r2SCAN+rVV10 gives a t-HfO₂ (110) slab in vacuum (P42/nmc, 4 cation layers) (planes indexed in a 3.6 Å × 3.6 Å × 5.2 Å cell, no surface passivation, after symmetry-constrained in-plane cell relaxation, using pre-relaxation areas) (remark: not checked against measurements; keeps its phase only while its symmetry is held; the k-mesh can miss a band edge) an ionisation energy (mean of both faces) of 7.69 eV, an electron affinity (mean of both faces) of 4.00 eV and a theoretical band gap (counting any surface states) of 3.69 eV.
r2SCAN+rVV10 predicts that a free-standing (001) film of 6 cation layers cut from polar orthorhombic (Pca21) Hf0.5Zr0.5O2 (polar axis c, Hf and Zr in alternate planes, with 2 H2O taken up on each face per 26 Å² cell, faces named by its polarization as cut) (remark: not checked against measurements; the film left that phase as it relaxed, and what it became depends on the search; sensitive to the arrangement of H; the k-mesh can miss a band edge) has an ionisation energy (polarization's positive face) of 6.73 eV, an ionisation energy (polarization's negative face) of 6.73 eV, an electron affinity (polarization's positive face) of 2.37 eV, an electron affinity (polarization's negative face) of 2.36 eV and a theoretical band gap (counting any surface states) of 4.36 eV.
r2SCAN+rVV10 predicts that a free-standing (001) film of 6 cation layers cut from polar orthorhombic (Pca21) ZrO2 (polar axis c, with 3 H2O taken up on each face and 1 × (H⁺ taken off on the positive face and H⁺ added on the negative face) per 27 Å² cell) (remark: not checked against measurements; some molecules are loosely bound and turn easily; sensitive to the arrangement of H; the k-mesh can miss a band edge) has an ionisation energy (polarization's positive face) of 6.37 eV, an ionisation energy (polarization's negative face) of 5.47 eV, an electron affinity (polarization's positive face) of 1.95 eV, an electron affinity (polarization's negative face) of 1.05 eV and a theoretical band gap (counting any surface states) of 4.42 eV.